First-principles data

Task: estimate the r2SCAN with semicore states result for an In atom (bonded to 6 O at 2.09 to 2.40 Å) in a-InGaZnO$_4$ cooled at a rate of 3 × 10¹² K/s (defect-free quenched configuration #3) (remark: such values missed their lab check, which had only other elements; a learned potential made the glass).
Answer: ¹¹⁵In NMR quadrupolar coupling parameter C_Q 217 MHz

Task: estimate the r2SCAN+rVV10 result for the reaction O-H* + MoO2Cl2 → O-MoO2Cl* + HCl at a full inhibitor layer of acetic acid (bound by AcOH + OH* → C2H3O2* + H2O; 3.4 per nm²), less one molecule per cell, on amorphous SiO$_2$ with 4.1 OH/nm² (1.45 nm² supercell) (remark: not checked against measurements; one patch of a glass that a learned potential made; the slab has a lower form).
Answer: reaction energy before product desorption, relative to the separated reactants -0.35 eV